DFT results

r²SCAN with HSE06 band edges run on Y2Ba2O5 (C2/m, No. 12), Ba-on-Y antisite (remark: further charges may be stable) finished: unpaired electrons (charge 0) = 1, unpaired electrons (charge -1) = 0.00
r²SCAN with HSE06 band edges run on langasite-type NbAl3Ca3Si2O14, N substituting for O, site 6g at 0.09 0.23 0.76 finished: unpaired electrons (charge +3) = 0.00, unpaired electrons (charge +2) = 1, unpaired electrons (charge +1) = 0.00, unpaired electrons (charge 0) = 1, unpaired electrons (charge -1) = 0.00
r²SCAN with HSE06 band edges run on Al2GeSe (I-42d), Al vacancy finished: unpaired electrons (charge +1) = 0.00, unpaired electrons (charge 0) = 1, unpaired electrons (charge -1) = 0.00, unpaired electrons (charge -2) = 1
r²SCAN with HSE06 band edges run on grossite Al4CaO7, native O interstitial (remark: further charges may be stable) finished: unpaired electrons (charge 0) = 0.00, unpaired electrons (charge -1) = 1, unpaired electrons (charge -2) = 0.00
r²SCAN with HSE06 band edges run on double perovskite PtZnLa2O6, Fe substituting for Zn (remark: further charges may be stable) finished: unpaired electrons (charge +1) = 5, unpaired electrons (charge 0) = 4, unpaired electrons (charge -2) = 2
r²SCAN with HSE06 band edges run on pyrochlore Zr2La2O7, Nb substituting for Zr finished: unpaired electrons (charge +1) = 0.00, unpaired electrons (charge 0) = 1, unpaired electrons (charge -1) = 0.00, unpaired electrons (charge -2) = 1, unpaired electrons (charge -3) = 0.00
r²SCAN+rVV10 with HSE06 band edges run on 2H-WS2, Ge substituting for W finished: unpaired electrons (charge -1) = 1, unpaired electrons (charge -2) = 0.00
r²SCAN with HSE06 band edges run on MgBaO2 (Cmcm, No. 63), native Ba interstitial (remark: further charges may be stable) finished: unpaired electrons (charge +2) = 0.00, unpaired electrons (charge +1) = 1